* Mg adatom on Zn(0001): r2SCAN+rVV10 distance to the nearest Zn atom (at its lowest site) 2.88 Å, height above the clean surface's outermost atom (at its lowest site) 2.53 Å, Bader charge (at its lowest site) 0.58 e, magnitude of its Hirshfeld spin moment (at its lowest site) 0.00 μB, energy in the hcp hollow less that in the fcc hollow -0.001 eV